PrBi2O4I (P4/mmm) / GGA-PBEsol / density of states within about 0.4 eV of the Fermi energy 0.748 states/eV per atom / spin polarization near the Fermi level 94.77 % / largest atomic spin magnetic moment 1.794 μ_B
Ti7PtC5 (R-3m), intermediate pair / GFN1-xTB (tight binding) (remark: doubtful: it includes the strain energy of another functional's geometry) / energy change ΔE on forming the pair from isolated defects -0.932 eV
TiSn4S5Se5 (Cm), two-dimensional (2D) nanosheet, 2L / HSE06+D3(BJ) / calculated lowest direct bandgap 1.331 eV
W2Cr (I4/mmm), (100) surface, film 7.6 angstroms in thickness / r²SCAN / magnetic moment 0.46 μB per atom
VTa3NbC5 (R3m), neutral V-on-Nb antisite, 40-atom cell, from the pure elements / SevenNet-0 (machine-learned potential) / formation enthalpy 0.34 eV
Mg5Zn (R32) / LDA / density of states within about 0.2 eV of the Fermi energy 0.359 states/eV per atom
Pt2CuAl2 (P4/mbm), Au(Pt), substitution level 1/12 / LDA (remark: doubtful: it includes the strain energy of another functional's geometry) / ΔE_sub 1.35 eV
Sr2SeH2 (C2/m) / BEEF-vdW / effective mass of electrons 0.44 m0